First-principles data

alpha-cristobalite SiO2 (101) surface carrying 4.9 × 10¹⁴ single silanols/cm², band of the O-H stretch of OH bonded to Zr (one mode per cell) at the reacting site after the step Zr-O-H* + HfCl4 → Zr-O-HfCl3* + HCl (earlier: ZrCl4 binds at O-H and loses Cl as HCl, then H2O replaces the grafted group's Cl with OH, releasing HCl (three times)), 1.6 nm² cell
functional: r2SCAN+rVV10
remark: such values missed their lab check in r2SCAN+rVV10; the product may have lower forms
harmonic frequency ω: 3845 cm⁻¹
anharmonic vibrational frequency in the Morse approximation: 3660 cm⁻¹
harmonic wavenumber with deuterium substituted for hydrogen: 2801 cm⁻¹

clean Si(001)-(2×1) surface, band of the antisymmetric deformation of GeH3 bonded to Si (2 modes per cell) at the reacting site after the step GeH4(g) → GeH3* + H* (at the two atoms of one dimer (bare Si and bare Sn)), 2.4 nm² cell
functional: DFT (PBEsol)
remark: the product may have lower forms
intensity-weighted average harmonic wavenumber: 838 cm⁻¹

uncovered (0001) face of ruthenium, band of the symmetric C-H stretch of CH3 bonded to three Ru (2 modes per cell) at the reacting site before the step AlMe2* → AlMe* + Me* (earlier: AlMe3 monomer dissociates at its bond to Me), 1.0 nm² cell
functional: r2SCAN+rVV10
remark: such values missed their lab check in r2SCAN+rVV10; one Me had left the Al atom beforehand, which the equation doesn't show; other bonds also changed, which the equation doesn't show
intensity-weighted average harmonic wavenumber: 2763 cm⁻¹
anharmonic vibrational frequency in the Morse approximation: 2616 cm⁻¹
harmonic wavenumber with deuterium substituted for hydrogen: 1982 cm⁻¹

hydroxylated m-HfO2(-111) surface (OH coverage: 2.3 nm⁻² terminal, 2.3 nm⁻² bridging), band of the bend of OH bonded to two Hf (the 6th highest in wavenumber of 7 such; 2 modes per cell) at the reacting site before the step O-H* + O-Hf(OH)3* → (O)2Hf(OH)2* + H2O (earlier: HfCl4 binds at O-H and loses Cl as HCl, then H2O replaces the grafted group's Cl with OH, releasing HCl (three times)), 1.3 nm² cell
functional: r2SCAN+rVV10
remark: such values missed their lab check in r2SCAN+rVV10
intensity-weighted average harmonic wavenumber: 640 cm⁻¹

amorphous Si3N4 surface terminated with 4.3 NH2 and 4.3 NH groups per nm², band of the N-H stretch of NH bonded to two Si (one mode per cell) at the reacting site before the step N-H* + Hf(NMe2)4 → N-Hf(NMe2)3* + HNMe2, 1.2 nm² cell
functional: rev-vdW-DF2
remark: such values missed their lab check in r2SCAN+rVV10; one small patch, and a learned potential made the glass
harmonic frequency ω: 3443 cm⁻¹

amorphous InGaZnO4 slab bearing 6.9 OH per square nanometer of surface, band of the bend of OH bonded to Ga (one mode per cell) at the reacting site before the step O-SiH2(NHtBu)* + H2O → O-SiH2(OH)* + tBuNH2 (earlier: SiH2(NHtBu)2 binds at O-H and loses NHtBu as tBuNH2), 1.2 nm² cell
functional: r2SCAN+rVV10
remark: such values missed their lab check in r2SCAN+rVV10; one small patch, and a learned potential made the glass
harmonic frequency ω: 844 cm⁻¹